## TaCuO3 (R-3c)
HSE06, of the electrons alone, at long wavelengths results
optical anisotropy Δn: 0.013
n: 2.427

## TlHgBa3 (Cmcm)
G₀W₀@r²SCAN results
G0W0 quasiparticle lifetime of electrons 2 eV above the Fermi level: 3.5 fs
G0W0 electron inelastic mean free path at 2 eV: 0.9 nm
G0W0 electron inelastic mean free path at 5 eV: 0.4 nm
inelastic lifetime τ of 2 eV holes in the G0W0 approximation: 1.4 fs
inelastic mean free path (IMFP) of 2 eV holes from G₀W₀: 0.5 nm

## Al2Pd5Ce (I4/mmm)
r²SCAN+rVV10 results
mean atomic volume: 16.0 A^3/atom

## CuAg2P4O12 (C2/c)
r²SCAN+U results
maximum zone-center phonon frequency without the nonanalytic correction: 1283 cm^-1
relative contribution of the strongest band to the total infrared intensity: 20 %
IIR of the most intense line: 2731 km/mol per formula unit
volume-normalized sum of all IR mode intensities: 55.57 km/mol per Å³
wavenumber of the most intense infrared absorption band: 893 cm^-1

## Be2MgTe3 (Cc)
HSE results
aa component of the lattice thermal conductivity tensor at 300 K (phonon Boltzmann equation, DFT-HSE06): 16.72 W/m·K
κL along b at 300 K (BTE, HSE06): 15.42 W/m·K
κL along c at 300 K (HSE06, phonon BTE): 16.40 W/m·K
MFP below which phonons contribute 50% of κ_lat at 300 K (HSE06, BTE): 131.5 nm
Tr(κL)/3 of the isotope-pure crystal at 300 K from the phonon Boltzmann equation with HSE06: 18.68 W/m·K
relative contribution of four-phonon processes to the scattering of heat-carrying modes at 300 K, from the Boltzmann transport equation with HSE06: 10.2 %

## wurtzite-stannite copper cadmium germanium sulfide
ensemble Monte Carlo (on r²SCAN's valleys corrected by HSE06) results
electron velocity roll-off from the peak field Ep to 2E_p: 25 %
maximum electron drift velocity: 1.60 10⁷ cm/s
electric field to reach 90% of the maximum electron drift velocity: 22 kV/cm
electron drift mobility in the field direction from Monte Carlo simulation: 970 cm2/V·s
electron peak-velocity field: 32 kV/cm
average electron energy at 100 kV/cm: 0.535 eV

## SrNb8O14 (Pbam)
Boltzmann equation in r²SCAN results
off-diagonal share of κ_lat at 300 K with the r2SCAN meta-GGA: 15 %
κL anisotropy (max/min) at 300 K from the r²SCAN phonon BTE: 1.76
lowest principal lattice thermal conductivity at 300 K from the phonon Boltzmann equation with r2SCAN force constants: 2.87 W/m·K
mean relative phonon linewidth at 300 K (r2SCAN): 1.6 %
κl,avg (300 K, phonon BTE, r2SCAN): 3.61 W/m·K

## AgInGeS4 (I-4)
r²SCAN+rVV10 results
remark: with a line 93% as strong at 305 cm⁻¹
wavenumber of the most intense infrared absorption band: 373 cm^-1

## thortveitite (scandium pyrosilicate)
r²SCAN results
lattice thermal conductivity along the most conductive direction at 300 K (BTE, r2SCAN): 10.90 W/m·K

## ε-dititanium nitride
GGA-PBEsol results
electrical resistivity of a square nanowire 8 nm wide at 300 K: 17.9 μΩ cm

## Zr3GeC (Cmcm), (011) face
r²SCAN results
E_surf: 1.92 J/m^2

## BiSnSm (Cmcm), (021) face
r²SCAN+rVV10 results
E_surf: 0.92 J/m^2

## Mn6FeCo (P4/mmm), (100) surface
r²SCAN results
E_surf: 1.91 J/m^2

## InCo3Zr3 (Cmcm)
r²SCAN results
clean-limit coherence length (r2SCAN): 754 nm
London penetration depth λL in the clean limit: 77 nm
λep⟨(ħω)²⟩ with the r²SCAN functional: 138 meV²
ω_log (r2SCAN): 15.2 meV

## InScTe3 (R3m)
r²SCAN results
theoretical bandgap energy: 0.87 eV

## B2 CdDy
r²SCAN results
mass density: 8.86 g cm⁻³
formation energy ΔEcp relative to the most competing phases: -56 meV per atom
electronic density of states at the Fermi level N(EF): 0.89 per eV per atom